Calculated properties

Al4 Au1 Ca2 Pt5 (space group Cmmm, no. 65), +0.75% [001] uniaxial strain / r²SCAN (remark: doubtful) / DOS within ~0.4 eV of EF 0.289 states/eV per atom
Al2 In1 Y6 Zn3 (space group Immm, no. 71) / vdW-DF2 / DOS within ~0.4 eV of EF 0.672 states/eV per atom
ordered Mg0.5Zn0.5Hf0.25Zr1.75 (space group I4mm, no. 107), uniaxial ε_[001] = +3%, ε⊥ = 0 / GGA-PBEsol / DOS within ~0.4 eV of EF 0.952 states/eV per atom / strain energy per atom 4.945 meV/atom / uniaxial stress (tension positive) 2.570 GPa
IrRhPt10 (space group I4/mmm), at 4.5 GPa / optB86b-vdW / DOS within ~0.4 eV of EF 1.482 states/eV per atom
As6 Cd1 Ge3 Zn2 (space group C2, no. 5) / r²SCAN / DOS within ~0.4 eV of EF 0.096 states/eV per atom / highest Γ-point phonon frequency of the simulation cell 278.9 cm-1 / mixing energy relative to ZnGeAs2 and CdGeAs2 in the P-4m2 structure 6.616 meV/atom
Fe2 Pd3 Zn1 (space group P4/mmm, no. 123) / v2-sregTM / DOS within ~0.4 eV of EF 0.602 states/eV per atom / spin polarization near the Fermi level -56.69 % / maximum site-projected spin moment 3.076 Bohr magnetons
C2 N3 Nb6 O1 (space group Cm, no. 8) / r²SCAN / DOS within ~0.4 eV of EF 0.147 states/eV per atom
ordered Mo0.75W0.25 (space group Pm-3n, no. 223) / HSE / DOS within ~0.4 eV of EF 0.475 states/eV per atom / highest Γ-point phonon frequency of the simulation cell 266.4 cm-1
Pb1 S2 Se2 Ti1 (space group P3m1, no. 156), lattice parameters set to SnTiS2Se2 values / r²SCAN+rVV10 / DOS within ~0.4 eV of EF 0.261 states/eV per atom
ordered Zr0.5Ti0.5Nb2Mo3 (space group C2/m, no. 12) / GGA-PBEsol / DOS within ~0.4 eV of EF 0.960 states/eV per atom
CsCl-type TiRu / r²SCAN-L / DOS within ~0.4 eV of EF 0.287 states/eV per atom
Re1 V1 Zr2 (space group R-3m, no. 166) / HSE / DOS within ~0.4 eV of EF 0.437 states/eV per atom / highest Γ-point phonon frequency of the simulation cell 232.1 cm-1 / maximum site-projected spin moment 2.675 Bohr magnetons
Au1 N2 Ti3 (space group P6_3/mmc, no. 194) / MS2 / DOS within ~0.4 eV of EF 0.547 states/eV per atom
NbSe2 (space group P63/mmc) / HSE06+D3(BJ) / DOS within ~0.4 eV of EF 0.479 states/eV per atom
BaCaNb2B8 (space group Immm) / r²SCAN / DOS within ~0.4 eV of EF 0.264 states/eV per atom
Au3 Bi2 Sb1 Sn6 (space group C2/m, no. 12) / GGA-PBEsol / DOS within ~0.4 eV of EF 0.492 states/eV per atom / highest Γ-point phonon frequency of the simulation cell 130.3 cm-1 / mixing energy relative to AuSn2Sb and AuSn2Bi in the R-3m structure 0.996 meV/atom